First-principles data

According to r2SCAN+rVV10, octafluorocyclobutane adsorbed on Si(100)-(2×1), with one NH2 and one H on each dimer, and every NH2 on the same side of the row (non-dissociative adsorption, θ = 0.85 nm⁻²) (remark: not checked against measurements) has an adsorption energy (negative if bound) of -0.35 eV.

According to RPBE-D3//r2SCAN+rVV10, EtOH adsorbed on Ge(111), with one H on each top Ge atom (non-dissociative adsorption, θ = 0.80 nm⁻²) (remark: not checked against measurements) has an adsorption energy (negative if bound) of -0.22 eV.

According to RPBE//rev-vdW-DF2, cyclic C(CH₃)(SiI₃)CHCHCHCH adsorbed on the Si-terminated HfSi(210) surface (lattice parameters b < c < a) (remark: the same calculation in rev-vdW-DF2 missed its lab check; an adsorbate has partly split; some starts fell apart, so it may be short-lived) has an adsorption energy (negative if bound) of -0.08 eV and a formation energy (against CH4(g), SiH4(g), HI(g) and H2(g)) of 5.66 eV.

At the rev-vdW-DF2 level, ScI3 adsorbed on Al/Sc-terminated Al3Sc(111) precovered with 5.2 C2H5 per nm² (1.16 nm² cell) (remark: this method missed its lab check on clean surfaces) shows an adsorption energy (negative if bound) of -1.39 eV.

According to RPBE//rev-vdW-DF2, HCHO on the (110) surface of molybdenum precovered with 1.8 CH₂CHCHCH₂ species per nm² (in-plane cell area 1.12 nm²) (remark: the same calculation in rev-vdW-DF2 missed its lab check on clean surfaces; the layer has a lower arrangement that the search missed) has an adsorption energy (negative if bound) of -1.59 eV and a change in adsorption energy from the clean surface (positive if weaker) of -0.02 eV.

At the rev-vdW-DF2 level, Rh(EtCp)(cod) adsorbed on Rh(211) precovered with 7.9 NH per nm² (1.78 nm² cell, cod: 1,5-cyclooctadiene) (remark: this method missed its lab check on clean surfaces) shows an adsorption energy (negative if bound) of -0.97 eV.

At the RPBE//rev-vdW-DF2 level, SiHCl₃ adsorbed on the Si-terminated CoSi₂(111) surface pre-covered by 5.4 Co nm⁻² (in-plane cell area 1.12 nm²) (remark: the same calculation in rev-vdW-DF2 missed its lab check on clean surfaces; it may split as it lands) shows an adsorption energy (negative if bound) of 0.17 eV.

At the ωB97M-V//r2SCAN+rVV10 level, CF₄ adsorbed on hydroxylated m-HfO₂(001), 7.6 bridging OH nm⁻² (non-dissociative adsorption, θ = 0.95 nm⁻²) (remark: not checked against measurements) shows an adsorption energy (negative if bound) of -0.31 eV.